Simulation summary

We ran BEEF-vdW on GaBPAs in R3m, no. 160 (+1.2% biaxial strain in the (0001) plane) (remark: without LO-TO splitting) and found that its maximum zone-center phonon frequency (no LO-TO splitting) is 694 cm⁻¹.